ωB97M-V//r²SCAN+rVV10 gives the reaction N-H* + SiH3Cl → N-SiH2Cl* + H2 on amorphous Si₃N₄ with 4.3×10¹⁴ cm⁻² NH₂ and 4.3×10¹⁴ cm⁻² NH (1.16 nm² of surface per supercell) (remark: r2SCAN+rVV10 missed its lab check on barriers; its edge-sharing tetrahedra may be unusually reactive; one patch of a glass that a learned potential made; other bonds change too; the slab has a lower form) an activation barrier (from the adsorbed state) of 1.73 eV and a transition-state energy (relative to the separated reactants) of 0.84 eV.
binary-encounter-Bethe (BEB) theory on Hartree-Fock orbitals with an ωB97M-V threshold gives gaseous CrF2 (name: chromium difluoride) (remark: not checked against measurements; Hartree-Fock's electronic state may differ from DFT's) a total electron-impact ionization cross section at 100 eV of 5.12 Å², a total electron-impact ionization cross section at 200 eV of 4.82 Å², a total electron-impact ionization cross section at 500 eV of 3.28 Å² and a total electron-impact ionization cross section at 1000 eV of 2.12 Å².
B3LYP-D4/C-PCM with 12 explicit outer waters predicts that the hydrated C₃H₆NO₂⁻ ion in solution (singlet; ligand, in any protonation state: L-alaninate) has a mean number of hydrogen bonds donated to the outer waters of 0.0 and a mean number of hydrogen bonds accepted from the outer waters of 6.
r2SCAN gives the Ca_Ga-v_Ga associate in wurtzite gallium nitride (minimum-energy geometry along the jump path) (remark: the pair may not be bound; a rival form or path lies close; an unsure charge correction; not checked against measurements) a relaxation volume (charge -4, Fermi level at the valence band top) of 16.2 Å³ and a relaxation volume (charge -4, Fermi level at the conduction band bottom) of -6.6 Å³.
rev-vdW-DF2 gives decomposition of adsorbed CH₃NH to adsorbed CH₃ and adsorbed NH on the Ir(111) surface a C-N distance in the transition state (breaking bond) of 1.95 Å, a magnitude of the transition state's imaginary frequency (rigid slab) of 579 cm-1, a net Bader charge on the adsorbate in the transition state of -0.31 e and a zero-point correction to the forward barrier of -0.11 eV.
r²SCAN+rVV10 on rescaled rev-vdW-DF2 geometries gives Si-terminated NbSi₂(10-12) with one Nb atom 0.7 Å below the surface replaced by B (structural relaxation displaces boron from the site) (remark: the same calculation in rev-vdW-DF2 missed its lab check on pure metals; metastable, as the impurity lies over 1 eV lower away from the site; reference state: metastable, as the impurity lies lower away from the site) a segregation energy (from the like site 4.1 Å deep, negative if this site is favored) of -1.82 eV.
HSE06 on r²SCAN geometries gives an H atom (neighbours Ga at 1.63 Å (which has 4 O), In at 1.93 Å (5 O); nearest O at 2.39 and 2.54 Å) at an O vacancy holding one H (charge -1; as H on metal; the missing O was bonded to 2 In and 2 Ga; nearest metals Ga at 1.8 Å, Ga at 2.2 Å, In at 2.3 Å, In at 2.3 Å and Ga at 3.4 Å) in a-InGaZnO (In:Ga:Zn = 4:1:1) (remark: such values missed their lab check, which had only other elements; a learned potential made the glass; the structure isn't a minimum in HSE06; it may ionize in a larger cell; metals trap two of the electrons, and in HSE06 such forms are almost never as stable as charge +1) a quadrupole coupling C_Q of ²H of 0.076 MHz and a field-gradient asymmetry η of 0.26.
LAK on r²SCAN geometries predicts that an O atom (bonded to 2 In, 1 Ga and 1 Zn at 1.93 to 2.34 Å) in a-InGaZnO₄ (pristine, quenched model 1) (remark: such values missed their lab check; a learned potential made the glass) has a quadrupole coupling C_Q of ¹⁷O of 4.63 MHz.
ωB97X-D3(BJ) gives gaseous RuOF⁺ (singlet, cation of: fluorooxoruthenium) a Ru-O distance of 1.560 Å, a Ru-F distance of 1.775 Å and a F-Ru-O angle of 157 degrees.
rev-vdW-DF2 predicts that SiHCl₃ adspecies on the Si termination of Mo₃Si(110) (remark: this method missed its lab check on binding energies) has a harmonic free energy of adsorption at 10 Pa (200 °C) of 0.69 eV, a harmonic free energy of adsorption at 10 Pa (300 °C) of 0.93 eV and a harmonic free energy of adsorption at 10 Pa (400 °C) of 1.16 eV.
HSE06 ΔSCF on r²SCAN+rVV10 geometries gives an O atom (bonded to C and Hf; accepting an H bond from O; one of 4 alike) of intact adsorbed Hf(OMe)4 on 4H-SiC(0001) surface functionalized with one OH at each top-layer Si site (1.02 nm⁻² coverage) (remark: not checked against measurements; an idealized termination) a core-level O 1s binding-energy shift (relative to O bonded to C and Hf in gaseous Hf(OMe)4) of -1.31 eV.
optB88-vdW//rev-vdW-DF2 gives the reaction N2* → 2 N* on Sc/Si-terminated ScSi(010) (axes c < a < b) (remark: not checked against measurements) a reaction energy (each species adsorbed separately) of -1.02 eV.
r²SCAN-D4//ωB97X-D3(BJ) gives the BF₂ + Cl⁺ + 2e⁻ channel in the electron ionization of gas-phase BF₂Cl (remark: not checked against measurements) a thermochemical threshold energy at 0 K of 18.15 eV.
HSE06 gives Ge on Se's site in 2H-MoSe2 in P63/mmc an emission width at 300 K (electron capture at charge 0) of 0.26 eV.
HSE06 gives the Rh_Ga defect in beta-gallium oxide (minimum-energy configuration at every charge state) (remark: not checked against measurements) a transition level above valence band (+2/+1) of 0.32 eV, a pressure coefficient of the transition level's height above the valence band (+2/+1) of -5 meV/GPa and a pressure coefficient of the transition level's depth below the conduction band (+2/+1) of 51 meV/GPa.
CCSD(T) with measured sublimation enthalpies gives the reaction Ru(MeCp)2(g) + 12 HCOOH(g) → Ru(s) + 24 CO(g) + 19 H2(g) a reaction enthalpy at 298 K of 17.44 eV.
r2SCAN gives Cl on Au's site in Au in Fm-3m (remark: not checked against measurements) a formation energy relative to that of Cl's most stable site of 0.00 eV.
PBE0-D3(BJ) predicts that gaseous HfF4(OH2) has a shortest Hf-F distance (centre to ligand) of 1.895 Å, a longest Hf-F distance (centre to ligand) of 1.915 Å, a Hf-O distance (centre to ligand) of 2.363 Å, an intrinsic atomic orbital charge on the central Hf of 1.93 e and a Bader charge on the central Hf of 2.83 e.
PBE0-D3(BJ)//ωB97X-D3(BJ) predicts that the gas-phase dissociative ionization e⁻ + HfH(iPr)3 → Hf(iPr)3⁺ (rearranged) + H + 2 e⁻ (remark: not checked against measurements) has a thermochemical threshold energy at 0 K of 8.35 eV.
ωB97M-V//ωB97X-D3(BJ) predicts that the HfCl₂(NiPr₂) + Cl channel of gas-phase HfCl₃(NiPr₂) dissociation (remark: not checked against measurements) has a bond dissociation energy at 0 K of 5.42 eV.
HSE06-D3(BJ)//r²SCAN+rVV10 gives the reaction O-H* + Ru(PhEt)(Et-chd) → O-Ru(Et-chd)(PhEt·H)* (Ru(PhEt)(Et-chd) = (1-ethyl-1,4-cyclohexadiene)(ethylbenzene)ruthenium) on a-SiO₂ (4.1 OH/nm²) (1.45 nm² of surface per supercell) (remark: r2SCAN+rVV10 missed its lab check on barriers; a lower path may exist; an approximate top, which may be no true saddle; one patch of a glass that a learned potential made; the slab has a lower form) a transition-state energy (relative to the separated reactants) of 0.01 eV.
HSE06 on r²SCAN geometries predicts that an O atom (bonded to 3 Ga; 3.15 Å from the defect) at an O vacancy (charge +2; the missing O was bonded to 4 Ga; nearest metals Ga at 1.9 Å, Ga at 2.1 Å, Ga at 2.2 Å, Ga at 2.4 Å and Ga at 3.6 Å) in amorphous Ga-Zn oxide (Ga:Zn = 5:1) (remark: such values missed their lab check; a learned potential made the glass) has a quadrupole coupling C_Q of ¹⁷O of 5.40 MHz.
rev-vdW-DF2 gives decomposition of adsorbed Mo(C₂H₄)F₅ to adsorbed MoF₅ and adsorbed C₂H₄ on the Mo(110) surface (remark: this method puts whole depositions too far uphill) a reaction energy (each species adsorbed separately) of -1.32 eV.
PBEsol + defect scattering theory gives the v_W defect in W (tungsten) in Im-3m (remark: spin-orbit coupling would change it) a residual resistivity in the dilute limit of 10.1 μΩ cm per at.%.